An In atom (bonded to 5 O and 1 H; to 5 O without the defect; 2.11 Å from the defect) at an O vacancy holding two H (charge 0; as two H on metals; the missing O was bonded to 3 In and 1 Ga; nearest metals Ga at 1.9 Å, In at 2.3 Å, In at 2.4 Å, In at 2.8 Å and In at 3.6 Å) in a-InGaZnO4 at a low density of 5.53 g/cm³ was studied in HSE06 on r²SCAN geometries (remark: such values missed their lab check, which had only other elements; a learned potential made the glass; includes a lasting rearrangement of the glass), where its ¹¹⁵In quadrupole coupling C_Q (eQV_zz/h) equals 286 MHz.